{"formula": "NaCl-type BaO", "case": "(110) face, 7.8 Å film", "xc": "MACE-MPA-0 (machine-learned potential)", "specific surface energy [J/m2]": 0.58}
{"formula": "FePdSi2", "sg": "P2_1", "case": "(001) face, 14.0 Å film", "xc": "r2SCAN", "remark": "doubtful: it includes the strain energy of another functional's geometry", "specific surface energy [J/m2]": 1.68}
{"formula": "Pd2Cu3", "sg": "R-3m", "case": "(10-11) surface, 4.7 Å film", "xc": "EAM (force field)", "specific surface energy [J/m2]": 1.70}
{"formula": "ordered Si1.5Ge0.5C", "sg": "I-4m2", "case": "(100) face, 9.8 Å film", "xc": "r2SCAN", "remark": "doubtful: it includes the strain energy of another functional's geometry", "specific surface energy [J/m2]": 1.17}
{"formula": "CaHfSi2", "sg": "Amm2", "case": "(010) face, 8.0 Å film", "xc": "LDA", "specific surface energy [J/m2]": 1.77}
{"formula": "Sc2VN3", "sg": "P-3m1", "case": "(10-10) face, 5.2 Å film", "xc": "PET-OMat-S (machine-learned potential)", "specific surface energy [J/m2]": 2.06}
{"formula": "D022 TiAl3", "case": "(100) face, 9.6 Å film", "xc": "PBE", "specific surface energy [J/m2]": 1.81}
{"formula": "Nb2CO", "sg": "R-3m", "case": "(10-10) face, 5.5 Å film", "xc": "MACE-MPA-0 (machine-learned potential)", "specific surface energy [J/m2]": 1.95}
{"formula": "wurtzite MgTe", "case": "(10-10) face, 12.0 Å film", "xc": "PET-OMAD-S (machine-learned potential)", "specific surface energy [J/m2]": 0.31}
{"formula": "BeGePAs", "sg": "R3m", "case": "(11-20) face, 7.6 Å film", "xc": "MACE-MPA-0 (machine-learned potential)", "specific surface energy [J/m2]": 0.62}
{"formula": "MgTe3", "sg": "P-42_1m", "case": "(100) face, 3.9 Å film", "xc": "PBEsol", "specific surface energy [J/m2]": 0.30}
{"formula": "NiSi", "sg": "Pmmn", "case": "(010) face, 14.7 Å film", "xc": "PBE", "specific surface energy [J/m2]": 1.60}
{"formula": "TaNbC2", "sg": "P-6m2", "case": "(11-20) surface, 5.5 Å film", "xc": "PBE", "remark": "doubtful: it includes the strain energy of another functional's geometry", "specific surface energy [J/m2]": 2.18}
{"formula": "rock-salt MgO", "case": "(110) face, 7.5 Å film", "xc": "PBEsol+D3(BJ)", "specific surface energy [J/m2]": 3.06, "experiment": "MgO (Fm-3m): mean surface energy = 1 J/m² (298 K, in vacuum)"}
{"formula": "Cd2ZnTe3", "sg": "P3m1", "case": "(11-20) face, 9.2 Å film", "xc": "bond-order (force field)", "specific surface energy [J/m2]": 0.60}
{"formula": "Y2Sc2InN5", "sg": "C2/m", "case": "(100) surface, 14.4 Å film", "xc": "r2SCAN+SOC", "remark": "doubtful: it includes the strain energy of another functional's geometry", "specific surface energy [J/m2]": 2.91}
{"formula": "NbW4", "sg": "I4/mmm", "case": "(110) face, 4.5 Å film", "xc": "MACE-MPA-0 (machine-learned potential)", "specific surface energy [J/m2]": 2.95}
{"formula": "InBAs2", "sg": "R3m", "case": "(11-20) face, 3.8 Å film", "xc": "MACE-MPA-0 (machine-learned potential)", "specific surface energy [J/m2]": 0.11}
{"formula": "CdSnP2", "sg": "R3m", "case": "(11-20) face, 4.2 Å film", "xc": "PBE", "specific surface energy [J/m2]": 0.36}
{"formula": "FeCoNi", "sg": "I4mm", "case": "(110) face, 3.5 Å film", "xc": "SevenNet-0 (machine-learned potential)", "specific surface energy [J/m2]": 1.85}
{"formula": "TiFeB2", "sg": "Pmn2_1", "case": "(100) face, 9.1 Å film", "xc": "AM05", "remark": "not the ground state; doubtful: it includes the strain energy of another functional's geometry", "specific surface energy [J/m2]": 3.41}
{"formula": "galena (PbS)", "sg": "Fm-3m", "case": "(110) face, 6.3 Å film", "xc": "PBEsol", "specific surface energy [J/m2]": 0.65}
{"formula": "SnSi2C3", "sg": "Imm2", "case": "(100) face, 4.9 Å film", "xc": "PBE", "specific surface energy [J/m2]": 2.36}
{"formula": "B2 RuZr", "sg": "Pm-3m", "case": "(110) surface, 9.1 Å film", "xc": "PBEsol", "specific surface energy [J/m2]": 2.33}